{"compound": "CdPo", "space_group": "F-43m", "method": "r²SCAN", "work of adhesion at the interface with Mg(0001) calculated with the r2SCAN functional [J/m^2]": 0.50, "interfacial energy with Mg(0001) (r2SCAN) [J/m^2]": 0.32, "r2SCAN wetting ratio with Mg(0001)": 0.413}
{"compound": "Zr6ZnTl", "space_group": "Pm-3", "system": "partner: Mg(0001)", "method": "r²SCAN", "work of adhesion at the interface with Mg(0001) calculated with the r2SCAN functional [J/m^2]": 1.94, "r2SCAN wetting ratio with Mg(0001)": 1.585}
{"compound": "cubic intermetallic YGa3", "space_group": "Pm-3m, cubic", "system": "partner: Mg(0001), face: (1 1 1)", "method": "r²SCAN", "work of adhesion at the interface with Mg(0001) calculated with the r2SCAN functional [J/m^2]": 1.43}
{"compound": "L12 ScGa3", "space_group": "Pm-3m, cubic", "system": "partner: Mg(0001), face: (1 1 1)", "method": "r²SCAN", "work of adhesion at the interface with Mg(0001) calculated with the r2SCAN functional [J/m^2]": 1.42}